crystal; space group; system; functional; remark; result
Ba2CrNbO6; Fm-3m; Zn-for-Cr substitution, 1 out of 4; rVV10; not the ground state; "total magnetization of the cell 7.999 μB; largest atomic spin magnetic moment 2.406 μB"
CuO5Ti2; C2/c; neutral O monovacancy (4-fold site), supercell of 32 atoms; HLE16; doubtful: the moment doesn't fit the electron count, so bands are partly filled on this k-mesh; "total magnetization of the cell 1.299 μB; largest atomic spin magnetic moment 0.353 μB"
Hf2N4VZr; R3m; Sc-for-Hf substitution (site 2 of 2), 1 out of 8; r²SCAN; doubtful: the cells may be in different spin or electronic states, so their differences needn't come from the stated change; total magnetization of the cell 5.1 μB
LiZn2GaSe4; I-42m; Sn substituting for Ga, 1 in 4; LDA; doubtful; "total magnetization of the cell 0.000 μB; largest atomic spin magnetic moment 0.000 μB"
CrIr3; Pm-3m; Ru substituting for Cr, 1 in 8; HSE; doubtful; total magnetization of the cell 12.12 μB
CrKS2; R3m; Pb-for-Cr substitution, 1 out of 7; AM05; -; "total magnetization of the cell 17 μB; largest atomic spin magnetic moment 2.902 μB"
HgS4Zn3; Pmn2_1; Bi-for-S substitution (site 2 of 3), 1 out of 16; r²SCAN+D3(BJ)-ATM; -; "total magnetization of the cell 1 μB; largest atomic spin magnetic moment 0.239 μB"
AgAl2LiSe4; I-42m; neutral Al monovacancy, supercell of 40 atoms; AM05; doubtful: the moment doesn't fit the electron count, so bands are partly filled on this k-mesh; "total magnetization of the cell 2.473 μB; largest atomic spin magnetic moment 0.185 μB"